DFT results

DFT (PBEsol) predicts that tetragonal Ag₄ScHf₃ in I4mm has a DOS within ~0.2 eV of EF of 0.618 states/eV per atom, a Voigt–Reuss–Hill shear modulus of 53.72 GPa, an isotropic Young's modulus in the Voigt–Reuss–Hill (VRH) scheme of 140.1 GPa, a c11 of 207.1 GPa, a c12 of 49.11 GPa and a c13 of 101.2 GPa. rev-vdW-DF2 predicts that Pb2S3 in R-3m has a DOS within ~0.2 eV of EF of 0.534 states/eV per atom.